Calculations on RbCrF6 (R-3) (start: HSE06) with spin-polarised G0W0@HSE06 (with r2SCAN+U's spin-orbit coupling added) yield a HSE06+G0W0 band gap with spin-orbit coupling of 4.05 eV, a CBM spin splitting (G0W0+SOC, HSE06 starting point) of 0.00 eV and an energy of the lowest unoccupied d state above the CBM (G0W0 on HSE06, with SOC) of 0.00 eV. Calculations on TaVO4 (I41md) (start: HSE06) with spin-polarised G0W0@HSE06 (with r2SCAN+U's spin-orbit coupling added) yield a HSE06+G0W0 band gap with spin-orbit coupling of 2.71 eV, a CBM spin splitting (G0W0+SOC, HSE06 starting point) of 0.34 eV and an energy of the lowest unoccupied d state above the CBM (G0W0 on HSE06, with SOC) of 0.00 eV.